Calculated properties

Sb<sub>2</sub>SeSI<sub>2</sub> in Pmn2<sub>1</sub>, #31 by PBEsol0 (remark: doubtful: it includes the strain energy of another functional's geometry) -> mixing energy relative to SbSI and SbSeI in the P21/m structure 2.089 meV atom⁻¹
Sb<sub>4</sub>SeS<sub>3</sub>I<sub>4</sub> in Pm, #6 by r²SCAN (remark: doubtful: it includes the strain energy of another functional's geometry) -> mixing energy relative to SbSI and SbSeI in the P21/m structure 1.140 meV atom⁻¹
Sb4Se3SI4 in Pm by r²SCAN (remark: doubtful: it includes the strain energy of another functional's geometry) -> mixing energy relative to SbSI and SbSeI in the P21/m structure 1.254 meV atom⁻¹